Simulation summary

r2SCAN+rVV10 gives Bi3Se2S2 [C2/m] a Re(ε) at 633 nm of 15 and an imaginary part of the dielectric constant at a wavelength of 633 nm of 7.2.
r2SCAN+rVV10 gives Ca4Sb3 (calcium antimonide) [I-43d] a ΔHf of -1.18 eV per atom.
DFT (r2SCAN) gives Pb2Pa2S7 (lead protactinium sulfide) [Imm2] an a-axis electron effective mass of 5.5 m_e, an electron effective mass along c of 14 m_e and an electron effective mass along the b axis of 27 m_e.
DFT (r2SCAN) gives Ac2H2TeS [P-3m1] a ⟨q_Bader⟩(Ac) of 1.99 e, a ⟨q_Bader⟩(H) of -0.67 e, a ⟨q_Bader⟩(Te) of -1.24 e and a ⟨q_Bader⟩(S) of -1.40 e.